First-principles data

* Ba3CdU2S9 in P-3m1: r2SCAN+rVV10 effective mass of electrons 3.30 m₀
* CsTiPo2 in C2/c, no. 15: r2SCAN+rVV10 mean Bader atomic volume of cesium 41.9 Å^3, mean Bader atomic volume of titanium 14.7 Å^3, mean Bader atomic volume of polonium 57.1 Å^3